* AlAsGe8 (No. 160), shells: As 4p Ge 4p: PBEsol-1/2 on As 4p and Ge 4p band gap in PBEsol-1/2 on As 4p and Ge 4p 0.48 eV